Computed values

| Crystal | Space group | Method | Result |
|---|---|---|---|
| Sc4HfN4 | I4/m | r²SCAN | elongation ratio of the Wulff shape 1; flatness of the Wulff construction 1.08; Wulff area ratio A_{hkl}/A_total for the dominant form 63 %; weighted surface energy of the Wulff shape 1.50 J/m²; ΔE_f (5 nm particle) -1.722 eV per atom; sphericity of the Wulff shape 0.83 |
| ScZr2Sn | Cmcm | r²SCAN | elongation ratio of the Wulff shape 1.01; flatness of the Wulff construction 1.644; Wulff area ratio A_{hkl}/A_total for the dominant form 42 %; weighted surface energy of the Wulff shape 1.24 J/m²; ΔE_f (5 nm particle) -0.207 eV per atom; sphericity of the Wulff shape 0.88 |
| Zr2Sn | I4/mmm | r²SCAN | elongation ratio of the Wulff shape 1; flatness of the Wulff construction 1.06; weighted surface energy of the Wulff shape 1.41 J/m²; ΔE_f (5 nm particle) -0.264 eV per atom; sphericity of the Wulff shape 0.91 |
| SrPd4Al8 | I4/mmm | r2SCAN+rVV10 | elongation ratio of the Wulff shape 1; flatness of the Wulff construction 1.02; Wulff area ratio A_{hkl}/A_total for the dominant form 21 %; weighted surface energy of the Wulff shape 1.53 J/m²; ΔE_f (5 nm particle) -0.475 eV per atom; sphericity of the Wulff shape 0.97 |